At the PET-OMat-S (machine-learned potential) level, Li2MgI4 (C2/m) shows a frequency of the lowest Γ-point optical mode (negative values denote imaginary frequencies) of 31.60 cm⁻¹.
At the DFT-r2SCAN level, Ir3 Mg1 (Imm2) (at p = 12 GPa) shows a frequency of the lowest Γ-point optical mode (negative values denote imaginary frequencies) of 125.1 cm⁻¹.
At the DFT (LDA) level, tetradymite (Bi2Te2S) shows a frequency of the lowest Γ-point optical mode (negative values denote imaginary frequencies) of 40.55 cm⁻¹.
At the DFT-r2SCAN level, PbSnSSe (R3m) (+1.6% uniaxial strain along [1-100], other dimensions held) shows a frequency of the lowest Γ-point optical mode (negative values denote imaginary frequencies) of 22.53 cm⁻¹.
According to rVV10, C2 N2 S2 Sn1 (P-1) has a frequency of the lowest Γ-point optical mode (negative values denote imaginary frequencies) of 39.80 cm⁻¹.
According to DFT-PBEsol, Ca2 Ga3 Mg1 (R-3m) has a frequency of the lowest Γ-point optical mode (negative values denote imaginary frequencies) of 86.99 cm⁻¹, a phonon-limited basal-plane resistivity at 300 K of 13.28 μΩ cm, a phonon-induced electrical resistivity in the c direction at 300 K of 22.60 μΩ cm, an electron-phonon coupling strength λ of 0.489 and an electronic MFP λe (T = 300 K) of 7.448 nm.
At the DFT-r2SCAN level, Ta2Co (I4/mcm) shows a frequency of the lowest Γ-point optical mode (negative values denote imaginary frequencies) of 90.02 cm⁻¹.
According to DFT-PBEsol, Au2AgZn (P4/mmm) (at 12 GPa) has a frequency of the lowest Γ-point optical mode (negative values denote imaginary frequencies) of 79.63 cm⁻¹.
At the HISS level, In2 Ni1 (Fm-3m) shows a frequency of the lowest Γ-point optical mode (negative values denote imaginary frequencies) of 141.7 cm⁻¹.
According to DFT-r2SCAN, SrRhZnAl2 (I4mm) has a frequency of the lowest Γ-point optical mode (negative values denote imaginary frequencies) of 110.7 cm⁻¹.
At the DFT-PBEsol level, WAl5 (R32) (+1.2% uniaxial strain along [1-100]) shows a frequency of the lowest Γ-point optical mode (negative values denote imaginary frequencies) of 150.0 cm⁻¹.
At the PET-OMat-S (machine-learned potential) level, silver chloride (AgCl) (P63mc) shows a frequency of the lowest Γ-point optical mode (negative values denote imaginary frequencies) of 25.72 cm⁻¹.